r²SCAN+rVV10 predicts that a surface Mo atom (bonded to 10 Mo, and to N and Ta of the adsorbate; 0.2 Å above the adsorbate-free surface's top heavy atom; one of 3 alike) beside intact adsorbed Ta(NMe2)5 on bare Mo(110) (coverage 0.89 per nm²) (remark: partly dissociated, with a bond stretched by over 18%; at best metastable, as a reacted form is lower) has a shortest bond length Mo-Mo of 2.66 Å, a longest bond length Mo-Mo of 3.21 Å, a bond length Mo-N (to the adsorbate) of 2.30 Å and a bond length Mo-Ta (to the adsorbate) of 2.93 Å.